Relaxed structures from a DFT study of acetic acid adsorbed on Si(111), with one OH on each top Si atom

They can include metastable forms and reference structures, such as a clean host or a free molecule. Learned potentials proposed many of the starting structures, and made any amorphous part.

A slab (C2H22O11Si54), relaxed in r2SCAN+rVV10 with the first 27 atoms held:
89
Lattice="11.531 0 0 -5.7655 9.9862 0 0 0 32" pbc="T T F"
H 1.922 1.11 5
H 5.765 1.11 5
H 9.609 1.11 5
H 0 4.439 5
H 3.844 4.439 5
H 7.687 4.439 5
H -1.922 7.768 5
H 1.922 7.768 5
H 5.765 7.768 5
Si 1.922 1.11 6.495
Si 5.766 1.11 6.495
Si 9.609 1.11 6.495
Si 0 4.438 6.495
Si 3.844 4.438 6.495
Si 7.687 4.438 6.495
Si -1.922 7.767 6.495
Si 1.922 7.767 6.495
Si 5.766 7.767 6.495
Si 0 0 7.28
Si 3.844 0 7.28
Si 7.687 0 7.28
Si -1.922 3.329 7.28
Si 1.922 3.329 7.28
Si 5.766 3.329 7.28
Si -3.844 6.657 7.28
Si 0 6.657 7.28
Si 3.844 6.657 7.28
Si 0.006 0.007 9.627
Si 3.837 0.005 9.624
Si 7.682 0.005 9.613
Si 1.925 3.327 9.63
Si 5.771 3.336 9.639
Si 9.602 3.331 9.639
Si -0.001 6.642 9.62
Si 3.853 6.648 9.626
Si -3.844 6.663 9.638
Si -0.002 2.225 10.418
Si 3.851 2.221 10.418
Si 7.684 2.21 10.436
Si 1.927 5.546 10.41
Si -1.924 5.552 10.432
Si -3.843 8.882 10.431
Si -0.002 8.866 10.36
Si 3.84 8.876 10.362
Si 5.774 5.553 10.451
Si 3.824 8.848 12.692
Si 0.009 8.851 12.687
Si 0.005 2.205 12.774
Si 3.864 2.201 12.772
Si 7.69 2.175 12.802
Si 1.939 5.521 12.762
Si 5.786 5.54 12.826
Si -1.91 5.553 12.795
Si -3.84 8.873 12.793
Si 5.767 1.043 13.547
Si 9.63 1.046 13.527
Si 0.014 4.421 13.549
Si 1.912 7.741 13.506
Si 5.737 7.79 13.53
Si 1.936 1.109 13.559
Si 3.856 4.41 13.566
Si 7.721 4.392 13.554
Si -1.889 7.795 13.558
O 9.684 0.806 15.186
O 5.804 0.895 15.208
O 1.959 1.066 15.227
O 0.038 4.33 15.219
O 3.816 4.283 15.227
O 7.787 4.271 15.229
O 1.893 7.673 15.175
O 5.598 7.877 15.197
O -1.683 7.977 15.197
H 5.229 8.719 15.497
H 5.114 0.314 15.556
H 2.049 1.929 15.647
H 1.717 8.515 15.61
H 9.681 1.606 15.722
H 8.208 5.042 15.668
H 4.003 5.084 15.731
H 0.26 5.155 15.665
H -2.36 7.599 15.785
H 6.5 4.788 16.349
O -3.5 6.484 16.671
O 6.074 5.437 16.967
C 6.902 6.454 17.154
H -4.724 8.467 17.794
H 5.288 7.543 18.029
C 6.373 7.507 18.064
H 6.682 7.262 19.084

A slab (C2H22O11Si54), relaxed in r2SCAN+rVV10 with the first 27 atoms held:
89
Lattice="11.531 0 0 -5.7655 9.9862 0 0 0 32" pbc="T T F"
H 1.922 1.11 5
H 5.765 1.11 5
H 9.609 1.11 5
H 0 4.439 5
H 3.844 4.439 5
H 7.687 4.439 5
H -1.922 7.768 5
H 1.922 7.768 5
H 5.765 7.768 5
Si 1.922 1.11 6.495
Si 5.766 1.11 6.495
Si 9.609 1.11 6.495
Si 0 4.438 6.495
Si 3.844 4.438 6.495
Si 7.687 4.438 6.495
Si -1.922 7.767 6.495
Si 1.922 7.767 6.495
Si 5.766 7.767 6.495
Si 0 0 7.28
Si 3.844 0 7.28
Si 7.687 0 7.28
Si -1.922 3.329 7.28
Si 1.922 3.329 7.28
Si 5.766 3.329 7.28
Si -3.844 6.657 7.28
Si 0 6.657 7.28
Si 3.844 6.657 7.28
Si 0 0.002 9.631
Si 7.685 0.009 9.635
Si 1.914 3.335 9.621
Si 5.777 3.336 9.629
Si 9.606 3.322 9.627
Si 0.013 6.661 9.632
Si 3.844 6.654 9.633
Si 7.676 6.658 9.63
Si -1.92 9.973 9.617
Si 3.844 2.214 10.344
Si 0 2.221 10.418
Si 7.689 2.223 10.448
Si -1.921 5.55 10.374
Si 1.93 5.543 10.438
Si 5.759 5.548 10.447
Si -3.842 8.878 10.416
Si 0.002 8.88 10.426
Si 3.84 8.876 10.409
Si 3.839 2.179 12.662
Si -1.923 5.519 12.708
Si 0.004 2.198 12.774
Si 7.686 2.2 12.819
Si 1.929 5.52 12.805
Si 5.752 5.518 12.819
Si -3.841 8.854 12.772
Si -0.011 8.869 12.788
Si 3.834 8.851 12.759
Si 1.944 1.092 13.523
Si 5.728 1.107 13.547
Si -0.02 4.419 13.537
Si -1.922 7.71 13.528
Si 5.762 7.753 13.543
Si 9.623 1.07 13.555
Si 3.84 4.335 13.553
Si 7.707 4.433 13.557
Si 1.904 7.754 13.551
O 9.688 0.903 15.216
O 2.02 1.056 15.19
O 5.586 1.104 15.207
O 3.847 3.967 15.181
O -0.095 4.366 15.208
O 7.791 4.439 15.227
O -1.918 7.491 15.193
O 1.834 7.785 15.224
O 5.782 7.753 15.218
H 2.271 1.897 15.591
H 5.276 1.943 15.57
H -0.387 5.187 15.62
H 8.004 5.302 15.6
H 5.687 8.632 15.607
H 9.763 1.723 15.716
H 2.198 6.982 15.657
H -1.812 8.297 15.71
H 3.739 4.708 15.809
H 2.982 8.472 16.52
O 3.329 6.179 16.69
O 3.7 8.332 17.184
C 3.988 7.046 17.261
H 5.701 5.898 17.711
C 5.145 6.728 18.143
H 5.788 7.592 18.282
H 4.76 6.411 19.115

A slab (C2H22O11Si54), relaxed in r2SCAN+rVV10 with the first 27 atoms held:
89
Lattice="11.531 0 0 -5.7655 9.9862 0 0 0 32" pbc="T T F"
H 1.922 1.11 5
H 5.765 1.11 5
H 9.609 1.11 5
H 0 4.439 5
H 3.844 4.439 5
H 7.687 4.439 5
H -1.922 7.768 5
H 1.922 7.768 5
H 5.765 7.768 5
Si 1.922 1.11 6.495
Si 5.766 1.11 6.495
Si 9.609 1.11 6.495
Si 0 4.438 6.495
Si 3.844 4.438 6.495
Si 7.687 4.438 6.495
Si -1.922 7.767 6.495
Si 1.922 7.767 6.495
Si 5.766 7.767 6.495
Si 0 0 7.28
Si 3.844 0 7.28
Si 7.687 0 7.28
Si -1.922 3.329 7.28
Si 1.922 3.329 7.28
Si 5.766 3.329 7.28
Si -3.844 6.657 7.28
Si 0 6.657 7.28
Si 3.844 6.657 7.28
Si 7.676 0 9.64
Si -1.91 3.313 9.615
Si 1.913 3.343 9.62
Si 5.776 3.334 9.621
Si 0.013 6.676 9.636
Si 3.839 6.661 9.634
Si 7.682 6.662 9.623
Si -1.925 9.971 9.631
Si 5.764 9.977 9.637
Si 3.839 2.22 10.342
Si -1.915 5.539 10.339
Si 0.013 2.21 10.418
Si 7.697 2.224 10.411
Si 1.925 5.552 10.443
Si 5.764 5.551 10.411
Si -3.846 8.871 10.444
Si 3.833 8.879 10.43
Si -0.007 8.887 10.479
Si 3.829 2.201 12.663
Si -1.911 5.501 12.656
Si 0.019 2.182 12.777
Si 7.706 2.211 12.762
Si 1.918 5.543 12.812
Si 5.771 5.524 12.764
Si -3.855 8.826 12.815
Si 3.809 8.857 12.79
Si -0.034 8.885 12.87
Si 1.962 1.072 13.531
Si 5.745 1.177 13.527
Si -0.02 4.405 13.524
Si 3.854 4.382 13.509
Si 7.72 4.434 13.52
Si -1.941 7.654 13.547
Si 9.62 1.087 13.556
Si 5.721 7.731 13.563
Si 1.891 7.758 13.622
O 2.093 1.046 15.216
O 9.654 1.018 15.224
O 5.666 1.424 15.178
O 3.937 4.11 15.169
O -0.13 4.317 15.19
O 7.812 4.438 15.186
O -1.99 7.298 15.173
O 5.657 7.602 15.226
O 1.917 7.685 15.279
H 5.285 2.284 15.409
H 2.057 1.924 15.617
H -0.387 5.145 15.614
H 8.081 5.29 15.555
H 9.713 1.877 15.657
H 4.066 4.899 15.708
H 5.324 8.381 15.685
H -1.503 7.922 15.756
H 1.234 8.175 15.764
H 3.413 0.267 16.497
O -0.404 8.868 16.588
O 3.96 0.497 17.278
C -0.649 9.841 17.289
H 6.683 1.171 17.684
C 6.101 0.435 18.245
H 1.011 9.648 18.6
H 5.605 0.94 19.069

A slab (C2H22O11Si54), relaxed in r2SCAN+rVV10 with the first 27 atoms held:
89
Lattice="11.531 0 0 -5.7655 9.9862 0 0 0 32" pbc="T T F"
H 1.922 1.11 5
H 5.765 1.11 5
H 9.609 1.11 5
H 0 4.439 5
H 3.844 4.439 5
H 7.687 4.439 5
H -1.922 7.768 5
H 1.922 7.768 5
H 5.765 7.768 5
Si 1.922 1.11 6.495
Si 5.766 1.11 6.495
Si 9.609 1.11 6.495
Si 0 4.438 6.495
Si 3.844 4.438 6.495
Si 7.687 4.438 6.495
Si -1.922 7.767 6.495
Si 1.922 7.767 6.495
Si 5.766 7.767 6.495
Si 0 0 7.28
Si 3.844 0 7.28
Si 7.687 0 7.28
Si -1.922 3.329 7.28
Si 1.922 3.329 7.28
Si 5.766 3.329 7.28
Si -3.844 6.657 7.28
Si 0 6.657 7.28
Si 3.844 6.657 7.28
Si 3.856 0.009 9.622
Si 11.526 0.001 9.624
Si -1.916 3.339 9.624
Si 1.925 3.326 9.628
Si 5.755 3.341 9.633
Si 7.686 6.646 9.633
Si -0.01 6.657 9.635
Si 3.851 6.657 9.638
Si 1.923 9.974 9.619
Si 7.687 2.215 10.349
Si 0 2.22 10.408
Si 3.843 2.219 10.434
Si 1.919 5.548 10.4
Si -3.833 8.878 10.362
Si 0.002 8.876 10.421
Si 3.844 8.877 10.425
Si -1.927 5.547 10.451
Si 5.768 5.552 10.468
Si 7.691 2.191 12.671
Si 1.902 5.532 12.745
Si -3.816 8.854 12.691
Si -0.005 2.192 12.759
Si 3.845 2.208 12.799
Si -1.937 5.52 12.826
Si 0.006 8.864 12.78
Si 3.849 8.857 12.785
Si 5.765 5.54 12.853
Si 1.913 1.057 13.516
Si 5.798 1.105 13.53
Si 9.587 1.099 13.525
Si 1.925 7.732 13.547
Si 5.811 7.798 13.545
Si 7.678 4.348 13.568
Si 0.005 4.399 13.551
Si 3.803 4.437 13.564
Si -1.921 7.755 13.55
O 1.842 0.83 15.18
O 5.902 1.089 15.198
O 9.515 1.081 15.193
O 7.683 3.997 15.199
O 0.059 4.261 15.214
O 3.671 4.47 15.231
O 1.921 7.564 15.209
O -1.954 7.73 15.218
O 5.932 7.928 15.207
H 6.28 8.784 15.49
H 6.379 1.842 15.566
H 9.383 1.95 15.593
H -1.912 8.596 15.638
H 1.722 1.636 15.695
H 4.528 4.454 15.712
H 0.155 5.091 15.693
H 2.081 8.367 15.715
H 7.215 4.598 15.805
H 3.575 5.976 16.424
O 5.751 5.196 16.707
O 4.009 6.548 17.098
C 5.273 6.198 17.235
H 7.086 7.119 17.807
C 6.052 7.086 18.143
H 5.62 8.082 18.179
H 6.03 6.657 19.148
